Simulation summary

Within transition-state theory on RPBE//r2SCAN+rVV10, the reaction MoCl5 → MoCl4* + Cl* (dissociative adsorption) on clean palladium (111) surface (slab model with a 1.05 nm² lateral cell) (remark: r2SCAN+rVV10 missed its lab check on barriers; its electronic state is in doubt) is found to have a log₁₀ of the first-order rate constant for reaction from the adsorbed state, in s⁻¹, at 100 °C of 11.3, a log₁₀ of the first-order rate constant for reaction from the adsorbed state, in s⁻¹, at 200 °C of 11.6, a log₁₀ of the first-order rate constant for reaction from the adsorbed state, in s⁻¹, at 300 °C of 11.8 and a log₁₀ of the first-order rate constant for reaction from the adsorbed state, in s⁻¹, at 400 °C of 12.0.